DFT results

Crystal; Space group; System; Functional; Remark; Result
Hf₀.₅Zr₀.₅O₂ in the tetragonal P42/nmc structure with Gd replacing 6.25% of the cations, charge-balanced by vacancies on 1.56% of the O sites; -; in-plane lattice fixed to the polar phase's (001) plane at +2% biaxial strain, most stable orientation of this phase, one Hf₁₅Zr₁₅Gd₂O₆₃ special quasirandom structure; r²SCAN+rVV10; the tetragonal cell is distorted, and is tetragonal only on average; "V/N_cation 35.32 Å3; average in-plane normal stress, (σ_1 + σ_2)/2, tension positive 0.1 GPa"
a-HfO₂ with a surface OH coverage of 6.7 per nm²; -; 1-hexene adsorbed, 1.19 nm² supercell; rev-vdW-DF2//r²SCAN+rVV10; "not checked against measurements; one patch of a glass that a learned potential made"; non-dissociative adsorption energy (negative if bound) -0.73 eV
silicon dioxide (SiO₂); No. 152; alpha-quartz, hydrostatic tensile loading; r2SCAN; the structure may change to another form before the highest stress; "stress under hydrostatic tension at 10% mean linear strain 22.2 GPa; stress under hydrostatic tension at 12% mean linear strain 25.8 GPa; stress under hydrostatic tension at 14% mean linear strain 28.4 GPa; stress under hydrostatic tension at 16% mean linear strain 30.2 GPa; stress under hydrostatic tension at 18% mean linear strain 31.3 GPa; stress under hydrostatic tension at 18.5% mean linear strain 31.5 GPa"
purple gold (AuAl₂); No. 225; jump of one matrix aluminum atom into an adjacent vacant aluminum site, jump vector (0, 0, 0.5) in fractional coordinates, jump length 3.01 Å; RPBE; not checked against measurements; migration barrier 0.88 eV
single gas-phase pair of neutral Cd and Ir atoms; -; lowest state identified, negative values mean the iridium end is negative; scalar-relativistic r²SCAN; -; "dipole moment function μ(R) at R = 0.4 Å 0.58 D; dipole moment function μ(R) at R = 0.45 Å 1.10 D; dipole moment function μ(R) at R = 0.5 Å 1.74 D; dipole moment function μ(R) at R = 0.6 Å 0.61 D; dipole moment function μ(R) at R = 0.7 Å 1.39 D; dipole moment function μ(R) at R = 0.8 Å 1.49 D"
trisilicon tetranitride (Si₃N₄); -; N primary knock-on atom (PKA), beta-Si₃N₄ lattice, 182 atoms, 0 K, site with 3 Si nearest neighbours and on no triad axis, knock-on direction ca. 3° off [0001], at 34° to an outgoing bond vector, extrapolating to pass 0.1 Å from an N site after 2.9 Å, single run at recoil energy 20.6 eV; PBEsol on r²SCAN geometries; not checked against measurements; excess potential energy ΔE_pot over the pristine lattice at the trajectory's highest-energy snapshot 15.54 eV
W(CO)₆ adsorbed on OH-terminated 4H-SiC(0001), with one OH on each top Si atom; -; associative (non-dissociative) adsorption at 1.02 nm⁻²; rev-vdW-DF2//r²SCAN+rVV10; "not checked against measurements; an idealized termination"; E_ad (negative values indicate attraction to the surface) -0.32 eV
dissociation of [Cd(H₂O)₇]²⁺ into [Cd(OH)(H₂O)₅]⁺, H₂O and H⁺ in water; -; -; PBE0-D3(BJ)/SMD//B3LYP-D4 with no outer waters and a literature proton hydration energy; "the same calculation in ωB97M-V/SMD missed its lab check; the method's mean absolute error on like measurements is 4.1 log units"; −log₁₀ K_a (T = 25 °C) 9.4
amorphous InGaO_x (In/Ga = 1/1); -; O atom (neighbours Ga at 1.95 Å (which has 5 O), In at 2.08 Å (5 O), In at 2.27 Å (6 O), In at 2.39 Å (6 O)), no defects, quench #2, broadening = 1 eV, energy calibrated to expt. ZnO peak; r²SCAN with half a core hole; "such values missed their lab check; a learned potential made the glass"; "onset energy of the oxygen K-edge NEXAFS spectrum at the 0.25 Mb level 531.84 eV; center of mass of the O K-edge XAS spectrum between 528 and 548 eV 538.39 eV; oxygen K-edge absorption peak energy (1st of 3 peaks) 533.8 eV; E_peak (O K-edge XAS, 2nd of 3 peaks) 538.1 eV; O K-edge XAS peak energy E_peak (3rd of 3) 540.3 eV"
reaction CHF₂OCH₃(g) → CHF₂(g) + OCH₃(g); -; parent molecule: difluoromethyl methyl ether; B2GP-PLYP-D3(BJ)//ωB97X-D3(BJ); not checked against measurements; D_0 4.22 eV
Li2PtSb; F-43m; -; PBEsol + Boltzmann transport with electron-phonon scattering; the same calculation in r2SCAN missed its lab check on Hall coefficients for a constant mean free path; "normal Hall coefficient at 295 K (low field, negative for n-type conduction) 2.31 ×10⁻¹⁰ m³/C; 295 K carrier Hall mobility (phonon scattering only) 14 cm²/Vs"
Ge-substituted SnO₂ (P42/mnm, Sn-site dopant fraction x = 6.25%, N_Ge = 1.7×10²¹ cm⁻³); -; periodically repeated neutral dopants, lattice constants fixed at the undoped r2SCAN values, no SOC; r2SCAN; not checked against measurements; scattering potential of the dopant for conduction electrons (product of cell volume and r.m.s. matrix element, wave vector change 0.82 Å⁻¹, 1.90 eV from the band edge) 9 eV Å³